Computed values

Formula  Symmetry  Theory  Result
TlAlV2O8  C2/m  r2SCAN meta-GGA  Tl 6s orbital occupancy per atom 0.7; band center ε_6s − E_VBM of occupied Tl states -5.52 eV; Tl 6p orbital occupancy per atom 0.6; band center ε_6p − E_VBM of occupied Tl states -3.36 eV; Al 3p orbital occupancy per atom 0.6; band center ε_3p − E_VBM of occupied Al states -4.03 eV
CaAu2Br8  I422  r2SCAN+rVV10  Au 5d orbital occupancy per atom 9.2; band center ε_5d − E_VBM of occupied Au states -3.79 eV; Br 4p orbital occupancy per atom 5.4; band center ε_4p − E_VBM of occupied Br states -1.75 eV
MgZn2CrN4  Pmn21  r2SCAN meta-GGA  electron effective mass along c 1.3 m0; electron effective mass along the a axis 1.5 m0; conduction-band effective mass along b 12 m0
CoPd2Al8  C2/m  r2SCAN meta-GGA  enthalpy of formation -0.4 eV atom⁻¹
AgVOF4  P21/c  r2SCAN meta-GGA  convex hull distance ΔE_hull 0.0 meV per atom; E_coh per atom 4.45 eV atom⁻¹; density 4.56 g/cm³
scandium sesquiselenide  R-3  r2SCAN meta-GGA  avg. Bader vol. (Sc) 10.8 Å3; avg. Bader vol. (Se) 33.9 Å3
BaFe3(PO4)3  Imma  r2SCAN+U  Ba 5p orbital occupancy per atom 5.9; band center ε_5p − E_VBM of occupied Ba states -11.97 eV; Fe 3d orbital occupancy per atom 6.0; band center ε_3d − E_VBM of occupied Fe states -4.65 eV; P 3p orbital occupancy per atom 1.0; band center ε_3p − E_VBM of occupied P states -6.86 eV
K4(H3PO4)(HSO4)2(SO4)  P1  r2SCAN meta-GGA  convex hull distance ΔE_hull 0.0 meV per atom; E_coh per atom 4.26 eV atom⁻¹; density 2.34 g/cm³
MnFeGaO4  Imma  r2SCAN+U  ratio of bulk to shear moduli (K/G) 2.70; longitudinal sound velocity 7.10 km/s; transverse elastic wave velocity vt 3.54 km/s; Debye velocity 3.97 km/s; Debye temperature 532 K; amorphous limit of the lattice thermal conductivity 1.6 W/(m·K)
NiGeO3  R-3  r2SCAN+U shifted to the HSE06 gap  photon energy hν at the 1 per micron onset of direct absorption 5.13 eV; theoretical E_onset − Eg 0.34 eV; photon energy hν at the 10 per micron onset of direct absorption 5.35 eV; direct-transition absorption coefficient α(589 nm) 0.00 per μm; ideal solar cell efficiency for a 0.5 μm thick absorber with direct absorption only 0.0 %
Mo4Cr3  I4/mmm  r2SCAN meta-GGA  C11 394 GPa; C12 65.7 GPa; C13 74.4 GPa; C33 410 GPa; C44 88.4 GPa; C66 91.7 GPa
Hg2GeS4  I-42m  r2SCAN+rVV10 shifted to the HSE06 gap  n(0) 2.54; electronic contribution to the dielectric constant 6.47; index of refraction at 589 nm 2.88; double refraction at long wavelengths 0.054; birefringence (λ = 589 nm) 0.191; photon energy hν at the 1 per micron onset of direct absorption 2.11 eV
NbMoB2  Pmc21  r2SCAN meta-GGA  magnitude of the Mo quadrupole coupling constant 1.12 MHz; highest zero-field quadrupole resonance frequency of the Mo nuclei 0.328 MHz
Ti3NbO8  Cmc21  r2SCAN+U  avg. Bader vol. (Ti) 7.3 Å3; avg. Bader vol. (Nb) 9.1 Å3; avg. Bader vol. (O) 14.0 Å3
Ni3Zn  Pmmn  r2SCAN meta-GGA  spontaneous magnetization 0.39 T; DOS spin polarization at EF -64 %
AgMnF6  P-1  r2SCAN+U  me* (42° from [100]) 1.9 m0; effective electron mass at 44° to the c direction 2.8 m0; electron effective mass at 8° from the normal to the ac plane 21 m0
LaAgNb2O7  I-4m2  r2SCAN meta-GGA  valence-band separation Ev1 − Ev2 0.00 eV
HgSnSe  P3m1  r2SCAN+rVV10  onset of interband transitions 0.64 eV; solar-weighted absorptance of an optically thick sample 45 %; visible light transmittance of a 10 nm film 12 %; hyperbolic bandwidth 0.00 eV; mean interband ε″ (800–2500 nm) 11
AmAtF  P4/nmm  r2SCAN+rVV10  in-plane (ab) hole effective mass 38 m0
La2MgNi2  Immm  r2SCAN meta-GGA  magnetic moment 0.1 μB/atom
LaScTe3  Pnma  r2SCAN+rVV10  enthalpy of formation -1.7 eV atom⁻¹
Y6InAl  P4/mmm  r2SCAN meta-GGA  average partial charge on yttrium by Bader partitioning 0.76 e; average partial charge on indium by Bader partitioning -2.29 e; average partial charge on aluminum by Bader partitioning -2.28 e
Y4GaTe3  Cmmm  r2SCAN+rVV10  bulk modulus B 62 GPa
ScCu4Zn  F-43m  r2SCAN meta-GGA  Sc 3d orbital occupancy per atom 2.1; Sc 3d-band center vs. EF (occupied states) -2.40 eV; Cu 3d orbital occupancy per atom 9.8; Cu 3d-band center vs. EF (occupied states) -3.26 eV; Zn 3d orbital occupancy per atom 10; Zn 3d-band center vs. EF (occupied states) -7.38 eV